Formula, Space group, Case, Functional, Average nearest-neighbor distance [Å], Mean distance d_avg of the 10 nearest atoms from the Cu site [Å]
CuIn2, #140, lattice fixed to that of AgIn2, DFT-PBEsol, 2.875, 2.883